Simulation summary

Within r2SCAN with half a core hole, an O atom (neighbours Zn at 1.97 Å (which has 4 O), Zn at 2.02 Å (4 O), Zn at 2.02 Å (4 O), In at 2.14 Å (5 O)) in amorphous In-Zn-O with In:Zn = 1:5 (quenched, defect-free, sample ID 4, 1 eV broadening applied, energy calibrant: measured ZnO peak) (remark: such values missed their lab check; a learned potential made the glass) is found to have an onset of the O K-edge absorption (where the cross-section reaches 0.25 Mb) of 531.38 eV, a centroid of the O K-edge absorption (over 528 to 548 eV) of 538.75 eV, a peak energy of the O K-edge absorption (1st of 3 peaks) of 533.7 eV, a peak energy of the O K-edge absorption (2nd of 3 peaks) of 538.0 eV and a peak energy of the O K-edge absorption (3rd of 3 peaks) of 541.4 eV. the loss of one O atom from adsorbed CH3O to the Hf/N-terminated HfN(100) surface, leaving CH3* and O* was studied in r2SCAN+rVV10//rev-vdW-DF2 (remark: the same calculation in rev-vdW-DF2 missed its lab check), where its activation barrier from the adsorbed reactant equals 2.04 eV. Within r²SCAN, an O atom (bonded to 1 In and 2 Zn; 3.13 Å from the defect) at interstitial H (charge -1; as H on metal; nearest metals Ga at 1.6 Å, Ga at 2.7 Å, Ga at 2.9 Å, Zn at 3.2 Å and Zn at 3.4 Å) in amorphous indium gallium zinc oxide with an atomic ratio of In:Ga:Zn = 1:2:1 (remark: such values missed their lab check; a learned potential made the glass; usually not the lowest form at this charge) is found to have a quadrupole coupling C_Q of ¹⁷O of 5.43 MHz and a field-gradient asymmetry η of 0.59. the reaction Co(Me-amd)2(g) → Co(s) + 7/2 C(s) + 2 N2(g) + 9/2 CH4(g) (Me-amd: N,N'-dimethylacetamidinate) was studied in rev-vdW-DF2 (remark: this method missed its lab check, putting depositions too far uphill), where its electronic reaction energy equals -3.82 eV, its reaction free energy with each gas at 1 bar (200 °C) equals -7.50 eV, its reaction free energy with each gas at 1 bar (300 °C) equals -8.17 eV and its reaction free energy with each gas at 1 bar (400 °C) equals -8.82 eV. The reaction P-O + CH3OH → P-OCH3 + H-O of one molecule with one P-O bond in borophosphosilicate glass with three B and two P to 14 Si (modelled as Si28B6P4O75) (at one 1.59 Å bond picked as typical, with the attacked P bonded to 4 O, and the leaving O to 1 P and 1 Si at an angle of 129° to the bond) was studied in r2SCAN+rVV10 (remark: the glass is a bond-switching model; other bonds change too; the highest of 3 saddles; the H passes by way of another atom; a higher saddle may lie on the way), where its zero-point correction to the transition-state energy (relative to the free gas and the empty glass) equals 0.05 eV. Within HISS, the molecular O2 interstitial defect in amorphous GaZnO (Ga/Zn = 2/1) (at a void-edge site hosting molecular O2 (S = 1) at q = 0, neither O coordinated to a metal, EF = EC, O2 gas reference) (remark: a learned potential made the glass; not checked against measurements, and a related check on crystals missed; without dispersion; one site in one model) is found to have a formation energy (charge 0) of 0.69 eV, a formation energy (charge -1) of -0.68 eV and a formation energy (charge -2) of -2.22 eV. the product complex of the gas-phase ligand exchange MoOCl4 + Al(N(CH3)2)3 → MoO(N(CH3)2)Cl3 + Al(N(CH3)2)2Cl (multiplicity = 1) was studied in ωB97X-D3(BJ), where its Mo-Cl distance (bond that the reaction breaks) equals 2.49 Å, its Mo-Cl Mayer bond order (bond that the reaction breaks) equals 0.71, its Al-N distance (bond that the reaction breaks) equals 1.93 Å, its Al-N Mayer bond order (bond that the reaction breaks) equals 0.62, its Mo-N distance (bond that the reaction forms) equals 2.35 Å and its Mo-N Mayer bond order (bond that the reaction forms) equals 0.44. An O atom (bonded to 2 In and 2 Ga; 2.88 Å from the defect) at an O vacancy holding one H (charge +1; as H on metal; the missing O was bonded to 2 In and 2 Ga; nearest metals In at 1.9 Å, Ga at 2.0 Å, In at 2.1 Å, Ga at 2.9 Å and Ga at 3.6 Å) in amorphous In-Ga-O with In:Ga = 2:1 was studied in r²SCAN (remark: such values missed their lab check; a learned potential made the glass; includes a lasting rearrangement of the glass; the sign means little, as η is near 1), where its quadrupole coupling C_Q of ¹⁷O equals 1.54 MHz and its field-gradient asymmetry η equals 0.96. Within HSE, the Ta-La pair (Ta_Hf–La_Hf) in monoclinic HfO2 (P21/c) (charge -1, spin 1/2, about C1 symmetry, nucleus: O with 1 Ta at 2.04 Å and 2 Hf at 2.08 to 2.13 Å, 2.04 Å from the atom with the most spin) is found to have a principal ¹⁷O hyperfine value (smallest in size) of -3.07 MHz, a principal ¹⁷O hyperfine value (middle in size) of 6.26 MHz, a principal ¹⁷O hyperfine value (largest in size) of 8.29 MHz and a core-polarization part of the isotropic ¹⁷O hyperfine coupling of 0.86 MHz. B on Ga's site next to interstitial N in wurtzite GaN (P63mc) (charge +3) was studied in r²SCAN (remark: such values missed their lab check), where its initial-state N 1s binding-energy shift from the perfect crystal (one atom 0.7 Å from the defect's centre) equals 6.11 eV, its initial-state N 1s binding-energy shift from the perfect crystal (mean over 2 atoms 1.8 Å from the defect's centre, the lower in value of 2 sorts there) equals 1.67 eV, its initial-state N 1s binding-energy shift from the perfect crystal (mean over 2 atoms 1.8 Å from the defect's centre, the higher in value of 2 sorts there) equals 3.30 eV and its initial-state N 1s binding-energy shift from the perfect crystal (one atom 3.3 Å from the defect's centre) equals 1.24 eV. Within HSE06+rVV10 on r2SCAN+rVV10 geometries, one calcium atom on free-standing monolayer 1H-MoSe2 with one molybdenum vacancy (remark: the same calculation in r2SCAN+rVV10 missed its lab check) is found to have a binding energy (at its deepest site, against the free atom, positive if bound) of 6.41 eV, an energy relative to the free atom (at the transition state for passing through) of -4.20 eV, an energy relative to an adatom on the pristine sheet (at its deepest site) of -5.19 eV and an energy relative to an adatom on the pristine sheet (at the transition state for passing through) of -2.98 eV. the aqueous cleavage of the Si-C bond of SiF3-CH3 (a cluster model of a low-k organosilicate) by water (1 further explicit water, in pure water, associative path) was studied in PBE0-D3(BJ)/SMD//B3LYP-D4 (remark: this method missed its lab check), where its Gibbs energy barrier at 25 °C (largest rise from the reactants or any minimum reached first) equals 157.9 kJ/mol and its log10 of the Eyring rate per bond in s⁻¹ (25 °C, in pure water) equals -14.9. Within r²SCAN, a Zn atom (bonded to 4 O at 1.98 to 2.08 Å) in amorphous In-Zn-O with In:Zn = 1:3 (quenched structure 6, no defects) (remark: such values missed their lab check; a learned potential made the glass) is found to have a quadrupole coupling C_Q of ⁶⁷Zn of 21.0 MHz and a field-gradient asymmetry η of 0.63. the reaction of YF2(H2O)–OY(OH)2(H2O) (model compound for Y2O3) with HF and the H3O⁺ ion that cleaves the Y–O linkage in water (1 M pre-complexed etchant, +3 explicit H2O, new metal-ligand bond forms first) was studied in LC-ωPBE-D3(BJ)/SMD//B3LYP-D4 (remark: this method missed its lab check; the metal has fewer neighbors than in many solids, so may react far more easily than its film; the metal may hold too few waters; ωB97M-V's barriers on metals are below measured ones; forms with a further bridge, which can be much lower, were left out), where its Gibbs energy barrier at 25 °C (largest rise from the reactants or any minimum reached first) equals 42.8 kJ/mol and its log10 of the Eyring rate per bond in s⁻¹ (25 °C, 1 mol/L of preassociated etchant) equals 5.3. Within LC-ωPBE-D3(BJ)/SMD//B3LYP-D4, the reaction in water in which HO2⁻ oxidizes the Si-H bond of Si(GeH3)F2-H (a molecular model of SiGe) (explicit solvation by 3 extra waters, 1 molar etchant, oxidation in more than one elementary step) (remark: this method missed its lab check) is found to have a Gibbs energy barrier at 25 °C (largest rise from the reactants or any minimum reached first, even off the path) of 98.4 kJ/mol and a log10 of the Eyring rate per bond in s⁻¹ (25 °C, 1 mol/L of etchant) of -4.5. ZrO2:Sc,V (9.38 and 9.38 cat%, respectively) in the monoclinic P21/c phase (cell and ions relaxed to zero stress, single Zr26Sc3V3O64 SQS cell) was studied in GGA-PBEsol (remark: not checked against measurements), where its energy relative to the polar Pca21 phase equals -38.9 meV per formula unit. A surface Ga atom (bonded to 3 As, and to O of the adsorbate; 0.6 Å below the adsorbate-free surface's top heavy atom) beside intact adsorbed RuO4 on bare In0.5Ga0.5As(110) (coverage 0.69 per nm²) was studied in r2SCAN ΔSCF on r2SCAN+rVV10 geometries (remark: its lab check passed, but had no case like this; the alloy is an ordered stand-in; its calibration, in a metal, may not carry over; a bond of the surface opens), where its core-level Ga 2p3/2 binding energy (from the vacuum level of the adsorbate-free surface, calibrated to one measured line) equals 1121.67 eV. Within PBE0-D3(BJ)//ωB97X-D3(BJ), the gas-phase dissociative electron attachment e⁻ + Se(NHMe)(NEtMe) → Se(NEtMe)⁻ + NHMe (remark: not checked against measurements) is found to have a thermochemical threshold energy at 0 K of 0.56 eV. Within harmonic transition-state theory on RPBE//rev-vdW-DF2, Rh(acac)3(ads) → Rh(CH3C(O)CHC(CH2)O)(acac)2(ads) + H(ads) on O-precovered Rh(211) (5.6 O/nm²) (1.78 nm² cell, acac: acetylacetonate) (remark: may be too fast, as any rise to the separated fragments isn't counted; the reactant is unbound in this method, so this means little) is found to have a log10 of the forward rate constant in s⁻¹ (200 °C) of 4.6, a log10 of the forward rate constant in s⁻¹ (300 °C) of 5.9 and a log10 of the forward rate constant in s⁻¹ (400 °C) of 6.8. the reaction Ni(iPr-amd)2(g) + 6 SiH2I2(g) → NiSi2(s) + 2 CH3CH(CH3)NC(CH3)NC(CH3)CH3(g) + 4 SiHI3(g) + 5 H2(g) (iPr-amd: N,N'-diisopropylacetamidinate) was studied in r2SCAN+rVV10//rev-vdW-DF2 (remark: this method missed its lab check, putting depositions too far uphill), where its electronic reaction energy equals -0.36 eV, its reaction free energy with each gas at 1 bar (200 °C) equals -3.19 eV, its reaction free energy with each gas at 1 bar (300 °C) equals -3.68 eV and its reaction free energy with each gas at 1 bar (400 °C) equals -4.19 eV. SiH3CH3(ads) → SiH2CH3(ads) + H(ads) on Si-terminated tetragonal MoSi2(112), CH3-precovered at 6.5 nm⁻² (cell cross-section 1.24 nm^2) was studied in harmonic transition-state theory on r2SCAN+rVV10//rev-vdW-DF2 (remark: the same calculation in rev-vdW-DF2 missed its lab check on clean surfaces' barriers; the layer has a lower arrangement that the search missed; the barrier may be far too high, as the path may not begin at the reactant's lowest pose; the surface itself rearranges; counts from the reactant's rearranged layer; the top may be too high, as its layer is in a higher form than the reactant's; may include a further rebuilding of the surface; the barrier may be far too high, as the top wasn't joined to the reactant; no saddle, as the path falls straight to the products), where its log10 of the reaction probability per collision from the gas (300 °C, if the layer doesn't block it) equals -8.4. An H atom (of a hydroxyl; nearest O at 0.979 and 1.86 Å; its O has In at 2.14 Å (which has 5 O), In at 2.25 Å (5 O)) at interstitial H (charge +1; as a hydroxyl; nearest metals In at 2.6 Å, In at 2.6 Å, In at 2.6 Å, Zn at 2.7 Å and Zn at 3.0 Å) in amorphous InGaZnO4 (cooled at 3 K/ps) was studied in HSE06 on r2SCAN geometries (remark: such values missed their lab check, which had only other elements; a learned potential made the glass), where its quadrupole coupling C_Q of ²H equals 0.252 MHz and its field-gradient asymmetry η equals 0.03. Within transition-state theory on r2SCAN+rVV10, a single adatom of Mn at a step of type A (square microfacet) on Cu(111) (remark: this method missed its lab check on barriers) is found to have a rate per path of descending the step by a hop (25 °C) of 950 s⁻¹, a rate per path of descending the step by a hop (100 °C) of 70000 s⁻¹, a rate per path of descending the step by a hop (250 °C) of 9.5e+06 s⁻¹ and a rate per path of descending the step by a hop (400 °C) of 1.5e+08 s⁻¹. The F-Zn pair (F_i–Zn_In) in bixbyite In2O3 (charge -1, spin 1/2, on the In site with 6 O at a mean 2.18 Å, about C1 symmetry, nucleus: O with 1 Zn at 2.01 Å and 2 In at 2.20 to 2.27 Å, with the most spin) was studied in HSE, where its isotropic ¹⁷O hyperfine coupling a equals -52.5 MHz, its axial ¹⁷O hyperfine coupling b (A∥ = a + 2b) equals -130 MHz, its quadrupole coupling eQVzz/h of ¹⁷O equals -13.6 MHz, its field-gradient asymmetry η equals 0.08, its net spin on the atom (in its Voronoi cell) equals 0.873 electrons and its net s spin on the atom (in its PAW sphere) equals 0.013 electrons. Within r2SCAN-D4//ωB97X-D3(BJ), the gas-phase protolysis Si(CH3)3(N(CH3)2) + CH3CH2OH → Si(CH3)2(N(CH3)2)(OCH2CH3) + CH4 (remark: the same calculation in ωB97M-V missed its lab check on activation energies) is found to have an activation enthalpy at 298 K (from separated reactants, singlet path) of 160.9 kJ/mol. Within harmonic transition-state theory on RPBE//rev-vdW-DF2, Ru(CH2CHCH2)2* + O* → Ru(CH2CHCH2)(CH2CHCH)* + OH* on Ru(0001) (remark: a lower path, on which other bonds change too, may exist; the barrier may be far too high, as the path may not begin at the reactant's lowest pose) is found to have a log10 of the forward rate constant in s⁻¹ (200 °C, per site at unit coverages) of -0.9 and a log10 of the forward rate constant in s⁻¹ (300 °C, per site at unit coverages) of 1.6. Within harmonic transition-state theory on RPBE//rev-vdW-DF2, SiH2I2(a) → SiH2I(a) + I(a) on Si-terminated NbSi2(10-12) predosed to a coverage of 16.3 F atoms/nm² (cell cross-section 1.53 nm^2) (remark: the layer has a lower arrangement that the search missed; the surface itself rearranges; the layer rearranges into a higher form than its reference, and a lower one may exist; may include a further rebuilding of the surface; only an estimate, as no saddle converged) is found to have a log10 of the reaction probability per collision from the gas (300 °C, if the layer doesn't block it) of -30.5. The reaction Ga* + 3 F* + 3 CF3COOH(g) → Ga vacancy + Ga(CF3COO)3(g) + 3 HF(g) at a top Ga atom (originally bonded to 3 F and 2 O) on fluorinated β-Ga2O3(010), with 11.6 F per nm² (1.37 nm² cell) was studied in rev-vdW-DF2//r2SCAN+rVV10 (remark: r2SCAN+rVV10 missed its lab check on which materials etch; the surface is metastable, as it has a lower form), where its overall reaction energy per atom removed equals 3.62 eV. Within G0W0@ωB97X-D3(BJ)//ωB97X-D3(BJ), gaseous ReH4 (name: rhenium tetrahydride) (remark: not checked against measurements) is found to have a binding energy of occupied level 1 (counted from the highest, with levels of like energy grouped) of 7.8 eV, a binding energy of occupied level 2 (counted from the highest, with levels of like energy grouped) of 8.4 eV, a binding energy of occupied level 3 (counted from the highest, with levels of like energy grouped) of 9.5 eV, a binding energy of occupied level 4 (counted from the highest, with levels of like energy grouped) of 12.1 eV, a binding energy of occupied level 5 (counted from the highest, with levels of like energy grouped) of 12.3 eV and a binding energy of occupied level 6 (counted from the highest, with levels of like energy grouped) of 13.3 eV. Within HSE06 on r2SCAN+rVV10 geometries, antipolar o-ZrO2 (Pbca) (epitaxial constraint: polar phase (011), biaxial strain 0%, orientation chosen by lowest energy for this phase) (remark: not checked against measurements) is found to have an energy relative to the polar Pca21 film of -6.5 meV per formula unit. The band of the Si-H stretch of SiH2 bonded to C and Ge (2 modes per cell) at the reacting site after the step SiH3CH3(g) → SiH2CH3* + H* (at the two atoms of one dimer (bare Ge and bare Ge)) on bare Ge(001)-2×1 (supercell cross-section 2.6 nm²) was studied in r2SCAN+rVV10 (remark: the product may have lower forms), where its harmonic wavenumber of the band's lowest mode equals 2178 cm-1, its harmonic wavenumber of the band's highest mode equals 2199 cm-1, its harmonic wavenumber (as seen by a field normal to the surface) equals 2198 cm-1 and its harmonic wavenumber (as seen by a field parallel to the surface) equals 2184 cm-1. Zr substituted at the Ti position in non-crystalline Ti47N33O20 (mean of the per-site values) was studied in r²SCAN (remark: not checked against measurements; a learned potential made the glass; sites were chosen for an easy hop of the host's atom), where its binding energy to a neighbouring Ti vacancy (positive if they attract) equals 0.26 eV, its barrier to hop into a neighbouring Ti vacancy equals 0.82 eV and its activation energy of the vacancy hop relative to Ti's own (barrier difference less binding) equals -0.36 eV.